binary-encounter-Bethe (BEB) theory on Hartree-Fock orbitals with an ωB97M-V threshold predicts that gaseous GeF2(NH2) (name: amidodifluorogermanium) (remark: this method missed its lab check) has a peak total electron-impact ionisation cross-section of 6.82 Å².

binary-encounter-Bethe (BEB) theory on G0W0 levels//ωB97X-D3(BJ) predicts that gaseous MnI(CO)2 (name: dicarbonyliodomanganese) (remark: not checked against measurements) has a peak total electron-impact ionisation cross-section of 15.3 Å² and an electron energy at the ionization cross section maximum of 75 eV.

binary-encounter-Bethe (BEB) theory on G0W0 levels//ωB97X-D3(BJ) gives gaseous GaMe(vinyl) (name: methyl(vinyl)gallium) (remark: this method missed its lab check) a peak total electron-impact ionisation cross-section of 12.1 Å².

binary-encounter-Bethe (BEB) theory on G0W0 levels//ωB97X-D3(BJ) predicts that gaseous CH2C≡CH (name: propargyl radical) (remark: this method missed its lab check) has a peak total electron-impact ionisation cross-section of 7.12 Å².